Computed values

The recoil ejection of Cl from the surface of Si(100)-(2×1), with one Cl on each dimer atom (kick 25° from the outward normal at a random open azimuth to the Cl atom, which has 1 Cl-Si bond to the surface and is outermost, 1.18 nm² cell at 0 K) was studied in r2SCAN+rVV10 on r2SCAN geometries (remark: the same calculation in r2SCAN missed its lab check on differences between elements' cohesive energies), where its rigid dissociation energy for loss of neutral Cl (no atoms relaxed) equals 4.19 eV.

Within PBEsol on r2SCAN geometries, the recoil ejection of SiF3 from the surface of Si0.5Ge0.5(100)-(2×1), with one H on each dimer atom, then modified (H replaced by F: 6.5 per nm²) (kick along the outward normal to the group SiF3 as a whole, which has 1 Si-Ge bond to the surface and whose Si lies 0.98 Å below the highest atom, 1.22 nm² cell at 0 K) (remark: not checked against measurements) is found to have an unrelaxed removal energy of neutral SiF3 (all atoms fixed) of 2.85 eV.